1. Ru(CO)₄* → Ru(CO)₃* + CO* on Ru(0001) with 7.9 CO/nm² preadsorbed, 1.02 nm² surface supercell: harmonic transition-state theory on rev-vdW-DF2 (remark: this method missed its lab check on clean surfaces' barriers; only an estimate, as no saddle converged; may be too fast, as any rise to the separated fragments isn't counted) log10 of the reaction probability per collision from the gas (300 °C, if the layer doesn't block it) 0.0
2. elementary step HCOOH* → HCO* + OH* over Ir(111) in the presence of 7.8 preadsorbed CO species per nm², 1.03 nm² surface supercell: harmonic transition-state theory on RPBE//rev-vdW-DF2 (remark: the layer rearranges into a higher form than its reference, and a lower one may exist; any barrier to entering the layer is left out) log10 of the reaction probability per collision from the gas (300 °C, if the layer doesn't block it) -19.8
3. reaction Rh(acac)(CO)2* → Rh(CH3C(O)CHC(CH2)O)(CO)2* + H* on Rh(211) precovered with 1.7 acac per nm², 1.78 nm² cell, acac: acetylacetonate: harmonic transition-state theory on rev-vdW-DF2 (remark: this method missed its lab check on clean surfaces' barriers; any barrier to entering the layer is left out; may be too fast, as any rise to the separated fragments isn't counted) log10 of the reaction probability per collision from the gas (300 °C, if the layer doesn't block it) 0.0
4. the reaction MoH2Cp2* → MoHCp2* + H* on Mo(321) precovered with 1.8 (Cp) per nm², 1.67 nm² cell: harmonic transition-state theory on RPBE//rev-vdW-DF2 (remark: any barrier to entering the layer is left out; may be too fast, as any rise to the separated fragments isn't counted) log10 of the reaction probability per collision from the gas (300 °C, if the layer doesn't block it) -1.1